{"compound": "monoclinic hafnium(IV) oxide", "space_group": "P2_1/c, no. 14", "system": "lanthanum-lanthanum pair (La_Hf–La_Hf), charge -1, spin 1/2, about C1 symmetry, nucleus: O with 2 Hf at 2.08 to 2.12 Å and 2 La at 2.38 to 2.39 Å, 2.52 Å from the atom with the most spin", "method": "HSE06", "remark": "this charge is never the stable one; the sign means little, as η is near 1", "e²qQ/h for ¹⁷O [MHz]": 1.20, "ηQ": 0.98}
{"compound": "α-Al2O3", "space_group": "R-3c", "system": "Cl on O's site next to Ge on Al's site, charge +1, spin 1/2, about C1 symmetry, nucleus: O with 1 Ge at 1.83 Å and 3 Al at 1.85 to 2.02 Å, 1.83 Å from the atom with the most spin", "method": "PBEsol on HSE06 geometries", "remark": "this charge is never the stable one; the sign means little, as η is near 1", "e²qQ/h for ¹⁷O [MHz]": -2.68}